Calculated properties

At the r²SCAN+rVV10 with HSE06 band edges level, HgF2(111)/RbCl(100) shows a VBO (HgF2 − RbCl) of -0.42 eV and a CBO (HgF2 − RbCl) of -4.22 eV.
As measured, the interface of Ge with CdS has a valence band offset of 1.75 eV (in size). At the r²SCAN+rVV10 with HSE06 band edges level, Ge(110)/cubic CdS(110) shows a VBO (Ge − CdS) of 1.82 eV.
At the r²SCAN+rVV10 with HSE06 band edges level, SrTiN2(001)/Si(100) shows a VBO (SrTiN2 − Si) of -1.04 eV and a CBO (SrTiN2 − Si) of -0.24 eV.
According to hybrid DFT (HSE06), I-42d CuInTe2(001) on F-43m CuI(100), fit 2 (remark: not checked against measurements) has a VBO (CuInTe2 − CuI) of 0.07 eV and a CBO (CuInTe2 − CuI) of -1.64 eV.